With r2SCAN+rVV10, we obtain for OH on Se's site in free-standing monolayer SnSe (puckered) (remark: not checked against measurements) a formation energy when neutral (from O2 gas, H2 gas and solid Se) of -0.84 eV.
Calculations on Ge on Si's site next to Te on Si's site in diamond cubic Si in Fd-3m (charge +1, spin 1/2, about C3v symmetry, nucleus: Si with 4 Si at 2.35 to 2.36 Å, 8.17 Å from the atom with the most spin, mean of 6 alike) with PBEsol on HSE06 geometries (remark: probably depends on the cell's size; sensitive to the k-mesh; the isotropic part lacks core polarization) yield a ²⁹Si isotropic hf coupling (A$_{xx}$ + A$_{yy}$ + A$_{zz}$)/3 of -17.3 MHz and a silicon-29 dipolar hyperfine coupling constant (A∥ − A$_{iso}$)/2 of -0.22 MHz.
With PBEsol on HSE06 geometries, we obtain for the C$_\text{O}$-S$_\text{O}$ complex in m-hafnium oxide (charge +1, spin 1/2, on the O site with 3 Hf at a mean 2.08 Å and the O site with 3 Hf at a mean 2.08 Å, about C1 symmetry, nucleus: S with 1 C at 1.72 Å and 4 Hf at 2.42 to 3.06 Å, part of the defect, 1.72 Å from the atom with the most spin) a ³³S nuclear quadrupole coupling constant of -20.6 MHz and an atomic spin population (Voronoi partitioning) of 0.133 electrons.
Calculations on magnesium-doped HfO$_2$ in the polar Pca2_1 phase, Mg on 6.25% of cation sites with compensating V_O on 3.12% of O sites ((111) thin film, +2% epitaxial strain, one Hf$_{30}$Mg$_2$O$_{62}$ SQS supercell, lowest unconstrained path found for ferroelectric switching of 32 f.u.) with r2SCAN+rVV10 yield a volume per cation at the transition state of 33.52 Å³ and a computed VBM–CBM gap (at the transition state) of 4.62 eV.
Calculations on an O atom (bonded to 1 In and 3 Ga; 3.17 Å from the defect) at an O vacancy holding one H (charge +1; as H on metal; the missing O was bonded to 2 Ga; nearest metals Ga at 1.8 Å, Ga at 2.0 Å, Ga at 2.7 Å, In at 3.3 Å and In at 3.6 Å) in amorphous In-Ga oxide (In:Ga = 1:2) with HSE06 on r2SCAN geometries (remark: such values missed their lab check; a learned potential made the glass; the sign means little, as η is near 1) yield a C_Q(¹⁷O) of -3.71 MHz.
With r2SCAN+rVV10, we obtain for the band of the N-H stretch of weakly hydrogen-bonded NH bonded to three Ga (one mode per cell) at the reacting site before the step N-H* + SiMe3(NMe2) → N-SiMe3* + HNMe2 on GaN(10-10) with all Ga on-top sites singly occupied by NH$_2$ and all N on-top sites by H (1.0 nm² per periodic cell) a harm. freq. of 3329 1/cm and a harmonic freq. (deuterated, H → D) of 2432 1/cm.
Calculations on B on Al's site next to Sc on Al's site in wurtzite AlN in P63mc (in its lowest form at each charge) with hybrid DFT (HSE06) (remark: not checked against measurements) yield a relaxation volume in charge state 0 of -3.5 Å³, a dE_f/dε for biaxial strain in the (001) plane, tension positive, q = 0 of 20 meV/%, a lowest slope of formation energy vs. tensile strain among defect orientations, uniaxial stress along [100], charge 0 of -9 meV/% and a rate of change of the formation energy with uniaxial-stress tensile strain along [100], q = 0, highest value over orientations of 18 meV/%.
With DFT (r2SCAN), we obtain for an As vacancy near the interface of pseudomorphic In$_{0.5}$Al$_{0.5}$As on In$_{0.5}$Ga$_{0.5}$As(001) (6.6 Å from interface 1 on the In$_{0.5}$Ga$_{0.5}$As side, at a site with 2 Ga and 2 In nearest neighbours) (remark: one site in one model; the defect moves or rebonds away from this site; not converged with the cell's size; the same calculation in HSE06 missed its lab check) an effective correlation energy U_eff at charge state -2 of -0.11 eV.